{"formula": "AuSnSb", "sg": "P3m1, No. 156", "xc": "r2SCAN", "average volume per atom [A^3/atom]": 25}
{"formula": "Mg2Hg2Se3S", "sg": "Pm, No. 6", "xc": "HSE06", "ρ [g/cm3]": 5.539, "average nearest-neighbor distance [Å]": 2.543, "cell length a [Å]": 5.995, "cell length b [Å]": 4.257, "cell parameter along the c axis [Å]": 8.444, "interaxial angle β in the conventional cell [degrees]": 90.09}